r2SCAN+rVV10 run on glassy In21.4Sn9.9Zn8.3O60.3 (remark: a learned potential made the glass; this method failed its lab check; its conductivities tend to be low) finished: κ_AF at 100 K = 0.445 W/m·K, κ_AF at 150 K = 0.587 W/m·K, κ_AF at 200 K = 0.686 W/m·K, κ_AF at 250 K = 0.753 W/m·K, κ_AF at 400 K = 0.855 W/m·K, κ_AF at 500 K = 0.885 W/m·K
r2SCAN+rVV10 run on glassy GeTe (atomic ratio Ge:Te = 27:73) (remark: a learned potential made the glass; this method failed its lab check; its conductivities tend to be low) finished: κ_AF at 100 K = 0.121 W/m·K, κ_AF at 150 K = 0.125 W/m·K, κ_AF at 200 K = 0.126 W/m·K, κ_AF at 250 K = 0.127 W/m·K, κ_AF at 400 K = 0.128 W/m·K, κ_AF at 500 K = 0.128 W/m·K
r2SCAN+rVV10 run on glassy Al23.3Si8.8Y6.1O61.8 (remark: a learned potential made the glass; this method failed its lab check; its conductivities tend to be low) finished: κ_AF at 100 K = 0.458 W/m·K, κ_AF at 150 K = 0.675 W/m·K, κ_AF at 200 K = 0.834 W/m·K, κ_AF at 250 K = 0.951 W/m·K, κ_AF at 400 K = 1.15 W/m·K, κ_AF at 500 K = 1.21 W/m·K
r2SCAN+rVV10 run on glassy Si–Ca–O–N (32.5 at.% Si, 3.2 at.% Ca, 56.6 at.% O and 7.7 at.% N) (remark: a learned potential made the glass; the cells have voids; this method failed its lab check; its conductivities tend to be low) finished: κ_AF at 100 K = 0.436 W/m·K, κ_AF at 150 K = 0.620 W/m·K, κ_AF at 200 K = 0.749 W/m·K, κ_AF at 250 K = 0.843 W/m·K, κ_AF at 400 K = 1.01 W/m·K, κ_AF at 500 K = 1.07 W/m·K
r2SCAN+rVV10 run on amorphous Ge21Te50Se29 (remark: a learned potential made the glass; this method failed its lab check; its conductivities tend to be low) finished: κ_AF at 100 K = 0.118 W/m·K, κ_AF at 150 K = 0.123 W/m·K, κ_AF at 200 K = 0.125 W/m·K, κ_AF at 250 K = 0.126 W/m·K, κ_AF at 400 K = 0.127 W/m·K, κ_AF at 500 K = 0.127 W/m·K
r2SCAN+rVV10 run on glassy Ca16.4Al13.6Si11.1O58.9 (remark: a learned potential made the glass; this method failed its lab check; its conductivities tend to be low) finished: κ_AF at 600 K = 1.12 W/m·K
r2SCAN+rVV10 run on amorphous In65W18Ge11Si6 oxide (remark: a learned potential made the glass; this method failed its lab check; its conductivities tend to be low) finished: κ_AF at 100 K = 0.373 W/m·K, κ_AF at 150 K = 0.475 W/m·K, κ_AF at 200 K = 0.541 W/m·K, κ_AF at 250 K = 0.587 W/m·K, κ_AF at 400 K = 0.661 W/m·K, κ_AF at 500 K = 0.684 W/m·K
r2SCAN+rVV10 run on amorphous Nb53Ba27Si20 oxide (remark: a learned potential made the glass; this method failed its lab check; its conductivities tend to be low) finished: κ_AF at 600 K = 0.653 W/m·K
r2SCAN+rVV10 run on amorphous Sn57In43 oxide (remark: a learned potential made the glass; this method failed its lab check; its conductivities tend to be low) finished: κ_AF at 100 K = 0.440 W/m·K, κ_AF at 150 K = 0.579 W/m·K, κ_AF at 200 K = 0.677 W/m·K, κ_AF at 250 K = 0.745 W/m·K, κ_AF at 400 K = 0.851 W/m·K, κ_AF at 500 K = 0.883 W/m·K
r2SCAN+rVV10 run on glassy Hf18.5Al12.3La5.4O63.7 (remark: a learned potential made the glass; this method failed its lab check; its conductivities tend to be low) finished: κ_AF at 600 K = 0.957 W/m·K
r2SCAN+rVV10 run on glassy Al26.5La10.2Sr4.1O59.2 (remark: a learned potential made the glass; this method failed its lab check; its conductivities tend to be low) finished: κ_AF at 100 K = 0.396 W/m·K, κ_AF at 150 K = 0.567 W/m·K, κ_AF at 200 K = 0.691 W/m·K, κ_AF at 250 K = 0.781 W/m·K, κ_AF at 400 K = 0.928 W/m·K, κ_AF at 500 K = 0.975 W/m·K
r2SCAN+rVV10 run on glassy GeSbTe (atomic ratio Ge:Sb:Te = 38:22:40) (remark: a learned potential made the glass; this method failed its lab check; its conductivities tend to be low) finished: κ_AF at 600 K = 0.160 W/m·K
r2SCAN+rVV10 run on glassy La30.4Sc9.6O60 (remark: a learned potential made the glass; this method failed its lab check; its conductivities tend to be low) finished: κ_AF at 100 K = 0.444 W/m·K, κ_AF at 150 K = 0.590 W/m·K, κ_AF at 200 K = 0.684 W/m·K, κ_AF at 250 K = 0.744 W/m·K, κ_AF at 400 K = 0.831 W/m·K, κ_AF at 500 K = 0.855 W/m·K
r2SCAN+rVV10 run on glassy AsTeSe (atomic ratio As:Te:Se = 11:59:30) (remark: a learned potential made the glass; this method failed its lab check; its conductivities tend to be low) finished: κ_AF at 600 K = 0.131 W/m·K
r2SCAN+rVV10 run on glassy Si17.6B9.8P6.4O66.1 (remark: a learned potential made the glass; this method failed its lab check; its conductivities tend to be low) finished: κ_AF at 100 K = 0.385 W/m·K, κ_AF at 150 K = 0.528 W/m·K, κ_AF at 200 K = 0.631 W/m·K, κ_AF at 250 K = 0.708 W/m·K, κ_AF at 400 K = 0.852 W/m·K, κ_AF at 500 K = 0.908 W/m·K
r2SCAN+rVV10 run on amorphous Si45As25Se30 (remark: a learned potential made the glass; this method failed its lab check; its conductivities tend to be low) finished: κ_AF at 600 K = 0.227 W/m·K
r2SCAN+rVV10 run on glassy Ti20Zr13.3O66.7 (remark: a learned potential made the glass; this method failed its lab check; its conductivities tend to be low) finished: κ_AF at 600 K = 1.33 W/m·K
r2SCAN+rVV10 run on amorphous Al90Sc10 oxynitride with 27% N (remark: a learned potential made the glass; this method failed its lab check; its conductivities tend to be low) finished: κ_AF at 600 K = 1.83 W/m·K
r2SCAN+rVV10 run on glassy SbSeS (atomic ratio Sb:Se:S = 26:37:37) (remark: a learned potential made the glass; this method failed its lab check; its conductivities tend to be low) finished: κ_AF at 600 K = 0.154 W/m·K
r2SCAN+rVV10 run on glassy Zr20.8Al15.1O64.2 (remark: a learned potential made the glass; this method failed its lab check; its conductivities tend to be low) finished: κ_AF at 600 K = 1.26 W/m·K